Computed values

We ran optB88-vdW//r²SCAN+rVV10 on the reaction O-H* + Ru(EtCp)(dmpd) → O-Ru(dmpd)* + EtCpH (Ru(EtCp)(dmpd) = (2,4-dimethylpentadienyl)(ethylcyclopentadienyl)ruthenium) on amorphous SiO2 with 4.1 OH per 100 Å² of surface (cell footprint 1.45 nm²) (remark: r2SCAN+rVV10 missed its lab check on barriers; an approximate top, which may be no true saddle; one patch of a glass that a learned potential made; the saddle may be that of another motion; the slab has a lower form) and found that its activation barrier (from the adsorbed state) is 1.18 eV and its transition-state energy (relative to the separated reactants) is -0.26 eV. When the reaction SiH2Cl* + H* → SiH2* + HCl(g) (elimination from an adsorbed fragment; the group's Cl leaves with the other site's H, and its Si atom bonds to that site) at two bonded surface atoms (Si-SiH2Cl and Si-H) on otherwise H-covered Si(110) (1.25 nm² cell) is calculated with ωB97M-V//r²SCAN+rVV10 (remark: not checked against measurements; a lower path may exist), the activation barrier is 3.22 eV and the reverse barrier (from the adsorbed products) is 0.75 eV.